Relaxed structures from a DFT study of the reaction O-AlMeCl* + OH → O-AlMe(OH)* + Cl (ligand's substitution by a radical; following O-H* + AlMe2Cl → O-AlMeCl* + CH4; the grafted Al is bonded to one O and one OH of the surface) on α-cristobalite SiO2(101) with 4.9 single silanols per nm²

They can include metastable forms and reference structures, such as a clean host or a free molecule. Learned potentials proposed many of the starting structures, and made any amorphous part.

A slab (AlCClH19O65Si32, net moment 1 μB), relaxed in r2SCAN+rVV10 with the first 40 atoms held:
119
Lattice="12.8567 0 0 -2.0524 12.6918 0 0 0 25" pbc="T T F"
H 7.08 2.814 6
H 3.353 5.987 6
H -0.375 9.16 6
H 8.755 12.333 6
H 1.73 0.184 6.474
H 10.859 3.357 6.474
H 7.132 6.53 6.474
H 3.405 9.703 6.474
O 5.86 1.102 7.332
O 2.133 4.275 7.332
O 11.262 7.448 7.332
O 7.535 10.621 7.332
Si 6.589 2.542 7.355
Si 2.862 5.715 7.355
Si -0.866 8.888 7.355
Si 8.264 12.061 7.355
Si 2.254 0.294 7.843
O 9.266 0.518 7.774
Si 11.383 3.467 7.843
O 5.539 3.691 7.774
Si 7.656 6.64 7.843
O 1.812 6.864 7.774
Si 3.929 9.813 7.843
O 10.942 10.037 7.774
O 0 2.816 7.898
O 9.129 5.989 7.898
O 5.402 9.162 7.898
O 1.675 12.335 7.898
Si 5.232 0.017 8.345
O 2.383 1.84 8.29
Si 1.505 3.19 8.345
O 11.512 5.013 8.29
Si 10.634 6.363 8.345
O 7.785 8.186 8.29
Si 6.907 9.536 8.345
O 4.058 11.358 8.29
O 7.806 2.577 8.414
O 4.078 5.75 8.414
O 0.351 8.923 8.414
O 9.48 12.096 8.414
Si 10.774 11.238 8.847
Si 9.104 1.717 8.852
O 10.409 2.672 8.864
Si 5.378 4.893 8.853
O 6.682 5.844 8.867
Si 1.649 8.069 8.861
O 2.958 9.014 8.862
O -0.775 12.191 8.866
O 5.318 0.665 9.817
O 1.54 3.791 9.846
O 10.648 6.99 9.832
O 6.937 10.157 9.831
O 8.903 1.129 10.342
O 10.523 10.671 10.333
O 5.169 4.334 10.359
O 1.437 7.552 10.379
O 1.87 11.561 11.109
Si 4.665 0.297 11.235
O 0.064 2.14 11.28
Si 0.882 3.533 11.29
O 9.277 5.294 11.288
Si 10.024 6.732 11.297
O 5.553 8.454 11.281
Si 6.323 9.883 11.294
O 3.588 1.467 11.58
O -0.087 4.755 11.664
O 8.994 7.914 11.67
O 5.288 11.067 11.655
Si 11.089 10.827 11.838
Si 9.399 1.304 11.873
Si 5.689 4.489 11.886
Si 1.941 7.725 11.914
O -0.287 10.205 11.905
O 10.869 0.657 12.068
O 7.165 3.88 12.056
O 3.417 7.094 12.059
O 9.539 2.864 12.266
Si 1.212 10.657 12.302
O -1.646 12.386 12.272
O 5.776 0.342 12.403
Si 12.401 1.052 12.363
O 2.068 3.469 12.411
Si 8.704 4.243 12.385
O 5.732 6.024 12.37
O 11.214 6.754 12.391
Si 4.955 7.442 12.403
O 2.043 9.267 12.4
O 7.497 9.911 12.399
Si 3.414 2.63 12.659
O 8.361 0.531 12.833
O 4.676 3.6 12.812
Si -0.336 5.899 12.79
Si 8.816 9.064 12.809
O 10.106 10.037 12.838
Si 5.061 12.188 12.803
O 0.932 6.893 12.868
O 1.257 11.548 13.621
O -0.208 1.763 13.818
O 8.79 4.866 13.876
O 5.194 8.066 13.884
H 4.983 8.994 14.049
O 3.143 1.803 14.121
H 9.65 5.136 14.217
O -0.654 5.186 14.216
O 4.841 11.43 14.208
H -0.438 4.252 14.3
O 8.669 8.444 14.292
H 7.841 8.004 14.503
H -0.1 1.176 14.578
H 2.353 2.13 14.581
H 4.198 11.854 14.823
Al 3.405 0.015 14.854
H 2.28 9.494 15.55
O 4.964 0.038 15.573
H 0.432 9.498 15.826
Cl 1.685 0.205 16.126
C 1.431 9.699 16.183
H 5.169 0.524 16.371
H 1.582 10.016 17.204

A slab (AlCClH19O65Si32, net moment 1 μB), relaxed in r2SCAN+rVV10 with the first 40 atoms held:
119
Lattice="12.8567 0 0 -2.0524 12.6918 0 0 0 25" pbc="T T F"
H 7.08 2.814 6
H 3.353 5.987 6
H -0.375 9.16 6
H 8.755 12.333 6
H 1.73 0.184 6.474
H 10.859 3.357 6.474
H 7.132 6.53 6.474
H 3.405 9.703 6.474
O 5.86 1.102 7.332
O 2.133 4.275 7.332
O 11.262 7.448 7.332
O 7.535 10.621 7.332
Si 6.589 2.542 7.355
Si 2.862 5.715 7.355
Si -0.866 8.888 7.355
Si 8.264 12.061 7.355
Si 2.254 0.294 7.843
O 9.266 0.518 7.774
Si 11.383 3.467 7.843
O 5.539 3.691 7.774
Si 7.656 6.64 7.843
O 1.812 6.864 7.774
Si 3.929 9.813 7.843
O 10.942 10.037 7.774
O 0 2.816 7.898
O 9.129 5.989 7.898
O 5.402 9.162 7.898
O 1.675 12.335 7.898
Si 5.232 0.017 8.345
O 2.383 1.84 8.29
Si 1.505 3.19 8.345
O 11.512 5.013 8.29
Si 10.634 6.363 8.345
O 7.785 8.186 8.29
Si 6.907 9.536 8.345
O 4.058 11.358 8.29
O 7.806 2.577 8.414
O 4.078 5.75 8.414
O 0.351 8.923 8.414
O 9.48 12.096 8.414
Si 5.379 4.895 8.848
Si 10.775 11.238 8.846
Si 9.103 1.717 8.852
O 10.407 2.672 8.863
O 6.682 5.847 8.867
Si 1.648 8.068 8.862
O 2.958 9.013 8.863
O -0.774 12.19 8.866
O 5.304 0.657 9.824
O 1.554 3.786 9.848
O 10.648 6.991 9.832
O 6.938 10.159 9.831
O 8.891 1.13 10.34
O 10.53 10.662 10.329
O 5.179 4.33 10.351
O 1.435 7.548 10.379
O 1.88 11.544 11.133
Si 4.66 0.287 11.246
O 0.053 2.12 11.23
Si 0.88 3.502 11.284
O 9.271 5.298 11.281
Si 10.031 6.729 11.3
O 5.536 8.468 11.275
Si 6.322 9.886 11.292
O 3.564 1.443 11.596
O -0.08 4.734 11.656
O 9.008 7.915 11.681
O 5.293 11.076 11.655
Si 11.094 10.84 11.832
Si 9.41 1.305 11.864
Si 5.705 4.505 11.871
Si 1.939 7.703 11.915
O -0.288 10.2 11.922
O 10.871 0.648 12.037
O 7.171 3.882 12.065
O 3.419 7.078 12.051
O -1.629 12.398 12.247
O 9.55 2.865 12.253
O 5.756 6.041 12.345
Si 1.216 10.636 12.32
O 5.78 0.351 12.408
Si 12.399 1.06 12.36
O 2.057 3.418 12.418
Si 8.715 4.242 12.382
O 11.224 6.735 12.39
Si 4.954 7.444 12.392
O 2.038 9.242 12.414
O 7.493 9.903 12.399
Si 3.43 2.635 12.652
O 8.366 0.543 12.835
O 4.671 3.636 12.794
Si -0.333 5.866 12.789
Si 8.823 9.073 12.808
O 10.102 10.061 12.836
Si 5.069 12.204 12.792
O 0.938 6.862 12.869
O 1.282 11.513 13.652
O -0.254 1.752 13.807
O 8.815 4.863 13.873
O 5.192 8.053 13.877
H 4.956 8.971 14.057
O 3.389 1.83 14.152
O -0.663 5.146 14.206
H 9.69 5.056 14.229
O 4.867 11.421 14.195
H -0.413 4.219 14.303
O 8.701 8.476 14.303
H 0.302 1.245 14.451
H 7.902 7.987 14.522
Al 3.039 0.053 14.79
H 3.933 2.26 14.829
H 4.289 11.803 14.869
H 11.11 9.705 15.224
O 1.416 0.285 15.313
H 0.094 9.655 15.547
H -1.094 12.19 15.635
C -0.913 9.827 15.9
Cl 4.588 0.064 16.271
H -1.089 9.943 16.96

A slab (AlCClH19O65Si32, net moment 1 μB), relaxed in r2SCAN+rVV10 with the first 40 atoms held:
119
Lattice="12.8567 0 0 -2.0524 12.6918 0 0 0 25" pbc="T T F"
H 7.08 2.814 6
H 3.353 5.987 6
H -0.375 9.16 6
H 8.755 12.333 6
H 1.73 0.184 6.474
H 10.859 3.357 6.474
H 7.132 6.53 6.474
H 3.405 9.703 6.474
O 5.86 1.102 7.332
O 2.133 4.275 7.332
O 11.262 7.448 7.332
O 7.535 10.621 7.332
Si 6.589 2.542 7.355
Si 2.862 5.715 7.355
Si -0.866 8.888 7.355
Si 8.264 12.061 7.355
Si 2.254 0.294 7.843
O 9.266 0.518 7.774
Si 11.383 3.467 7.843
O 5.539 3.691 7.774
Si 7.656 6.64 7.843
O 1.812 6.864 7.774
Si 3.929 9.813 7.843
O 10.942 10.037 7.774
O 0 2.816 7.898
O 9.129 5.989 7.898
O 5.402 9.162 7.898
O 1.675 12.335 7.898
Si 5.232 0.017 8.345
O 2.383 1.84 8.29
Si 1.505 3.19 8.345
O 11.512 5.013 8.29
Si 10.634 6.363 8.345
O 7.785 8.186 8.29
Si 6.907 9.536 8.345
O 4.058 11.358 8.29
O 7.806 2.577 8.414
O 4.078 5.75 8.414
O 0.351 8.923 8.414
O 9.48 12.096 8.414
Si 9.103 1.719 8.848
Si 5.38 4.894 8.845
O 10.409 2.672 8.863
O 6.681 5.848 8.866
Si 1.649 8.068 8.863
O 2.958 9.013 8.862
Si 10.773 11.237 8.85
O -0.774 12.188 8.867
O 5.309 0.668 9.815
O 10.68 7.005 9.821
O 6.894 10.156 9.839
O 1.552 3.77 9.858
O 8.888 1.142 10.337
O 5.197 4.3 10.339
O 10.51 10.676 10.339
O 1.445 7.538 10.379
O 1.888 11.54 11.097
Si 4.655 0.29 11.23
O 9.269 5.282 11.196
O 0.077 2.091 11.259
Si 0.899 3.48 11.303
Si 10.03 6.71 11.262
O 5.547 8.479 11.345
Si 6.308 9.91 11.325
O 3.548 1.441 11.569
O 8.991 7.883 11.632
O -0.071 4.705 11.68
O 5.3 11.099 11.737
Si 11.076 10.81 11.848
Si 9.407 1.32 11.858
Si 5.716 4.493 11.858
Si 1.935 7.705 11.921
O -0.294 10.2 11.889
O 10.861 0.643 12.026
O 7.192 3.894 12.086
O 3.409 7.074 12.087
O 9.582 2.883 12.245
Si 8.744 4.257 12.341
O 5.761 6.034 12.296
Si 1.21 10.642 12.284
O -1.67 12.358 12.316
O 5.764 0.38 12.394
Si 12.386 1.035 12.368
O 2.069 3.398 12.444
O 11.197 6.704 12.38
Si 4.944 7.43 12.427
O 2.022 9.246 12.4
O 7.524 9.931 12.389
Si 3.449 2.609 12.655
O 8.355 0.601 12.836
O 4.688 3.619 12.78
Si -0.343 5.86 12.784
Si 8.802 9.023 12.772
O 10.108 9.976 12.838
Si 5.055 12.259 12.845
O 0.916 6.866 12.862
O 1.252 11.546 13.594
O 12.562 1.767 13.811
O 8.94 4.958 13.8
O 5.037 8.011 13.931
O 3.464 1.796 14.149
H 9.837 4.925 14.162
O -0.707 5.158 14.208
O 8.471 8.324 14.199
H 8.701 7.394 14.298
H 5.884 8.328 14.261
O 4.833 11.641 14.308
H -0.365 4.269 14.358
H 0.076 1.241 14.536
H 4.079 2.205 14.778
Al 1.269 12.684 14.848
H 4.143 12.056 14.863
H 2.737 9.639 15.464
O 4.796 0.167 15.733
H 0.889 9.515 15.72
Cl 1.504 0.083 15.961
C 1.877 9.699 16.115
H 2.812 12.504 16.62
H 2.007 9.811 17.181

A slab (AlCH19O65Si32), relaxed in r2SCAN+rVV10 with the first 40 atoms held:
118
Lattice="12.8567 0 0 -2.0524 12.6918 0 0 0 25" pbc="T T F"
H 7.08 2.814 6
H 3.353 5.987 6
H -0.375 9.16 6
H 8.755 12.333 6
H 1.73 0.184 6.474
H 10.859 3.357 6.474
H 7.132 6.53 6.474
H 3.405 9.703 6.474
O 5.86 1.102 7.332
O 2.133 4.275 7.332
O 11.262 7.448 7.332
O 7.535 10.621 7.332
Si 6.589 2.542 7.355
Si 2.862 5.715 7.355
Si -0.866 8.888 7.355
Si 8.264 12.061 7.355
Si 2.254 0.294 7.843
O 9.266 0.518 7.774
Si 11.383 3.467 7.843
O 5.539 3.691 7.774
Si 7.656 6.64 7.843
O 1.812 6.864 7.774
Si 3.929 9.813 7.843
O 10.942 10.037 7.774
O 0 2.816 7.898
O 9.129 5.989 7.898
O 5.402 9.162 7.898
O 1.675 12.335 7.898
Si 5.232 0.017 8.345
O 2.383 1.84 8.29
Si 1.505 3.19 8.345
O 11.512 5.013 8.29
Si 10.634 6.363 8.345
O 7.785 8.186 8.29
Si 6.907 9.536 8.345
O 4.058 11.358 8.29
O 7.806 2.577 8.414
O 4.078 5.75 8.414
O 0.351 8.923 8.414
O 9.48 12.096 8.414
Si 9.106 1.719 8.856
O 10.407 2.675 8.866
Si 5.378 4.894 8.856
O 6.681 5.849 8.862
Si 1.649 8.063 8.85
O 2.952 9.02 8.863
Si 10.782 11.237 8.856
O -0.777 12.197 8.862
O 5.217 0.672 9.819
O 1.517 3.834 9.821
O 10.648 7.005 9.824
O 6.939 10.191 9.817
O 1.456 7.458 10.334
O 8.922 1.151 10.365
O 5.195 4.352 10.367
O 10.606 10.655 10.354
O 9.188 5.352 11.25
O 5.453 8.528 11.199
Si 6.255 9.932 11.244
Si 4.518 0.465 11.258
O 0.04 2.199 11.252
Si 0.834 3.613 11.261
Si 9.971 6.772 11.263
O 1.675 11.749 11.257
O 3.556 1.703 11.615
O -0.183 4.832 11.57
O 8.95 7.982 11.586
O 5.224 11.139 11.572
Si 9.386 1.367 11.905
Si 5.643 4.574 11.91
Si 1.915 7.718 11.865
Si 11.069 10.879 11.895
O 3.389 7.115 12.138
O 10.854 0.778 12.191
O 7.112 3.965 12.178
O 2.042 9.29 12.169
O -0.326 10.275 12.186
O -1.691 12.452 12.239
O 5.728 0.471 12.35
O 9.462 2.929 12.292
O 5.771 6.144 12.292
Si 12.414 1.146 12.395
O 1.981 3.654 12.394
Si 8.662 4.327 12.399
O 11.124 6.803 12.397
Si 4.928 7.515 12.361
O 7.394 9.96 12.39
Si 1.23 10.674 12.409
Si -0.402 5.942 12.733
Si 8.727 9.101 12.739
Si 4.982 12.298 12.657
O 8.323 0.548 12.839
Si 3.307 2.807 12.792
O 0.863 6.945 12.824
O 9.989 10.104 12.827
O 4.58 3.812 12.852
O 5.153 8.281 13.794
O 1.604 11.269 13.832
O -0.174 1.81 13.857
O 8.915 5.017 13.855
O -0.747 5.207 14.146
O 4.558 11.49 14.08
H 0.743 1.775 14.171
O 2.953 2.13 14.204
H 9.828 4.983 14.175
H 6.043 8.193 14.165
O 8.37 8.376 14.153
H 4.916 10.587 14.162
H -0.327 4.358 14.323
H 8.738 7.499 14.309
H 3.628 1.561 14.67
Al 2.817 11.601 15.017
O 4.75 0.61 15.363
H 3.352 9.312 16.019
H 5.178 1.007 16.121
C 3.11 10.3 16.425
H 2.214 10.17 17.038
H 3.922 10.576 17.104

A slab (AlCH19O65Si32), relaxed in r2SCAN+rVV10 with the first 40 atoms held:
118
Lattice="12.8567 0 0 -2.0524 12.6918 0 0 0 25" pbc="T T F"
H 7.08 2.814 6
H 3.353 5.987 6
H -0.375 9.16 6
H 8.755 12.333 6
H 1.73 0.184 6.474
H 10.859 3.357 6.474
H 7.132 6.53 6.474
H 3.405 9.703 6.474
O 5.86 1.102 7.332
O 2.133 4.275 7.332
O 11.262 7.448 7.332
O 7.535 10.621 7.332
Si 6.589 2.542 7.355
Si 2.862 5.715 7.355
Si -0.866 8.888 7.355
Si 8.264 12.061 7.355
Si 2.254 0.294 7.843
O 9.266 0.518 7.774
Si 11.383 3.467 7.843
O 5.539 3.691 7.774
Si 7.656 6.64 7.843
O 1.812 6.864 7.774
Si 3.929 9.813 7.843
O 10.942 10.037 7.774
O 0 2.816 7.898
O 9.129 5.989 7.898
O 5.402 9.162 7.898
O 1.675 12.335 7.898
Si 5.232 0.017 8.345
O 2.383 1.84 8.29
Si 1.505 3.19 8.345
O 11.512 5.013 8.29
Si 10.634 6.363 8.345
O 7.785 8.186 8.29
Si 6.907 9.536 8.345
O 4.058 11.358 8.29
O 7.806 2.577 8.414
O 4.078 5.75 8.414
O 0.351 8.923 8.414
O 9.48 12.096 8.414
Si 9.106 1.719 8.856
O 10.407 2.675 8.866
Si 5.378 4.894 8.856
O 6.681 5.849 8.863
Si 1.65 8.063 8.85
O 2.952 9.02 8.863
Si 10.782 11.236 8.856
O -0.777 12.197 8.862
O 5.219 0.674 9.818
O 1.515 3.834 9.821
O 10.647 7.004 9.824
O 6.937 10.191 9.818
O 1.458 7.46 10.334
O 8.924 1.148 10.364
O 5.194 4.346 10.365
O 10.606 10.652 10.352
O 5.457 8.527 11.206
Si 6.256 9.932 11.247
Si 4.519 0.464 11.257
O 0.038 2.203 11.257
Si 0.836 3.615 11.263
O 9.187 5.355 11.254
Si 9.972 6.774 11.266
O 1.68 11.747 11.251
O 3.554 1.699 11.616
O -0.179 4.836 11.575
O 8.953 7.986 11.59
O 5.226 11.139 11.577
Si 9.391 1.366 11.902
Si 5.646 4.567 11.906
Si 1.921 7.719 11.864
Si 11.074 10.878 11.891
O 3.393 7.112 12.137
O 10.857 0.772 12.189
O 7.115 3.957 12.171
O 2.05 9.291 12.168
O -0.321 10.273 12.18
O -1.683 12.452 12.23
O 9.471 2.929 12.284
O 5.775 6.137 12.285
O 5.728 0.472 12.35
Si 12.417 1.143 12.395
O 1.985 3.654 12.395
Si 8.664 4.323 12.398
O 11.126 6.805 12.398
Si 4.933 7.508 12.363
O 7.398 9.965 12.391
Si 1.235 10.673 12.404
Si -0.399 5.947 12.735
Si 8.731 9.108 12.74
Si 4.984 12.302 12.658
O 8.326 0.552 12.838
Si 3.309 2.805 12.792
O 0.867 6.951 12.824
O 9.995 10.108 12.827
O 4.585 3.806 12.85
O 5.16 8.262 13.801
O 1.606 11.275 13.825
O -0.172 1.795 13.861
O 8.912 5.003 13.858
O 4.561 11.505 14.086
H 0.745 1.763 14.173
O 2.954 2.13 14.205
H 9.823 4.965 14.182
O -0.742 5.22 14.152
H 6.05 8.173 14.171
O 8.374 8.388 14.158
H 4.934 10.612 14.188
H 8.768 7.527 14.334
H -0.295 4.39 14.351
H 3.626 1.561 14.675
Al 2.815 11.599 15.015
O 4.739 0.605 15.379
H 3.368 9.302 15.978
H 5.153 0.992 16.149
C 3.111 10.278 16.404
H 2.21 10.123 17.004
H 3.913 10.545 17.098
